Computed values

rev-vdW-DF2 gives atomic P adlayer on Co(0001) (0.85 nm² cell) a work function (14.1 per nm²) of 5.28 eV, a mean Bader charge per adsorbate (14.1 per nm²) of -0.07 e, a work function (16.5 per nm²) of 4.94 eV, a mean Bader charge per adsorbate (16.5 per nm²) of -0.08 e, a work function (18.8 per nm²) of 4.63 eV and a mean Bader charge per adsorbate (18.8 per nm²) of -0.06 e.
rev-vdW-DF2 predicts that an adlayer of C2H5 on Ru(0001) (1.02 nm² cell) has a work function (4.9 per nm²) of 3.69 eV, a mean Bader charge per adsorbate (4.9 per nm²) of -0.30 e, a work function (5.9 per nm²) of 3.65 eV, a mean Bader charge per adsorbate (5.9 per nm²) of -0.30 e, a work function (6.9 per nm²) of 3.77 eV and a mean Bader charge per adsorbate (6.9 per nm²) of -0.29 e.
r²SCAN+rVV10 gives an inhibitor layer of pinacolborane (bound by HBpin → BC6H12O2* + ½ H2) on pristine Mo(110) (1.54 nm² cell, 0.7 molecules per nm²) (remark: this form may be reached only by further steps) a work function of 3.87 eV.
rev-vdW-DF2 gives one Cr atom on free-standing monolayer 1H-TaS2 with O in place of one S of the upper face (where it lands from above, in a periodic sheet of 48 atoms) a work function (on the atom's side) of 5.64 eV.
r²SCAN+rVV10 predicts that an Na adatom on suspended graphene with a double vacancy in which 4 of the edge carbons are substituted by O (where it lands, in a periodic sheet of 70 atoms) has a work function (on the atom's side) of 3.08 eV.
rev-vdW-DF2//r²SCAN+rVV10 predicts that initially clean Ir(111) after adsorption of 15.7 N atoms per nm² (0.76 nm² cell) (remark: a rebuilt layer, which a real surface needn't reach; r2SCAN+rVV10 missed its lab check on level shifts) has a work function of 6.04 eV and a change in work function from the unmodified surface of 0.27 eV.
rev-vdW-DF2 predicts that an adlayer of CH3O on Hf/N-terminated HfN(100) (1.03 nm² cell) (remark: the surface itself rearranges; the program warned about an electronic state; may be far too high, as forms that rebuild the surface were set aside) has a work function (12.7 per nm²) of 2.90 eV and a mean Bader charge per adsorbate (12.7 per nm²) of -0.63 e.
PBEsol on rescaled r²SCAN geometries gives a free-standing 0.44 nm diameter [001] nanowire of PtSi in Pnma (6 atoms per repeat, as Pt3Si3) (remark: this method missed its lab check on elements' work functions; partly reconstructed from the ideal cut; counted from a Fermi level inside its gap) a work function of 4.52 eV.